compound	space group	system	method	result
HfMnCrO6	P312	-	GGA-PBEsol	mean atomic volume 10.2 Å3/atom
SnGeSTe	Pm	-1.5% uniaxial strain along [010]	r2SCAN+rVV10	unit-cell edge length a 4.750 Å; b 3.964 Å; length of lattice vector c 11.24 Å; density ρ 5.507 g/cm³; average nearest-neighbor distance ⟨d_NN⟩ 2.629 Å; shortest bond length from Te to its first coordination sphere 2.729 Å
ordered Sr0.25Ca0.75Po	Pm-3m	+1.5% biaxial strain in the (110) plane, other dimensions held	r2SCAN meta-GGA	CBM effective mass 0.37 m_e
BaCaMnCoO5	I4/mmm	+2% uniaxial strain along [001], other dimensions held	HSE06 hybrid DFT	magnetic moment per atom 0.78 μB/atom
Y3Ru2In	P4/mmm	-	PET-MAD-S 1.6 (machine-learned potential)	lowest zone-center optical phonon frequency (negative if imaginary) 65.57 cm-1
Mn6InGa3Al2	Cm	-	PBEsol+DMFT	largest lasting magnetic moment of any d shell in the paramagnetic regime 2.656 μ_B; largest instantaneous d-shell magnetic moment 3.025 μ_B
Hg2Cd2S3Te	P4mm	-	TPSS	calculated band-gap energy 0.00 eV
Ag8Ni	I4/mmm	+1.5% biaxial strain in the (001) plane	EAM (force field)	E(ε) − E(0) 1.904 meV/atom; average of the two in-plane principal stresses (tension taken as positive) 1.170 GPa
Tl2BiSbO8	Immm	-	HSE06 hybrid DFT	calculated band-gap energy 0.24 eV
BaPd2Zn	Pmmn	-	HSE06 hybrid DFT	calculated band-gap energy 0.00 eV
PrGaO3	Pm-3m	-	DFT-LDA	D(E) averaged from about 0.2 eV below to about 0.2 eV above E_F 2.075 states/eV per atom; spin polarization near the Fermi level 100 %; highest spin magnetic moment among all atomic sites 1.968 μ_B
CdZn5SSe5	P3m1	-	HSE06 hybrid DFT	calculated lowest direct bandgap 2.300 eV